Simulation summary

[r2SCAN+rVV10] glassy InGaZnO4, reaction Ga-O + H2O → Ga-OH + H-O of one molecule with one Ga-O bond, at one 1.84 Å bond picked as typical, with the attacked Ga bonded to 4 O, and the leaving O to 2 Ga and 1 Zn at angles of 118° and 122° to the bond, at the transition state (remark: a learned potential made the glass; other bonds change too; the attacked bond doesn't fully break): Bader effective charge of the Ga being attacked = 1.85 e, Bader charge q(O) of the leaving atom = -1.30 e, Bader effective charge of the O atom originating from the molecule = -1.27 e, q_Bader(transferred H) = 0.62 e